Simulation summary

Q: What does r²SCAN+rVV10 give for a single Sb adatom on Au(111)?
A: The shortest adatom–Au bond length at the saddle point of the hop with the lowest activation energy is 2.60 Å, the transition-state height above the clean surface's topmost atom, for the lowest-barrier hop is 1.95 Å, the Bader charge at the transition state for the most favourable hop is 0.52 e and the magnitude of the Hirshfeld atomic spin population N↑ − N↓ of the adatom at the easiest hop's saddle point is 0.00 μB.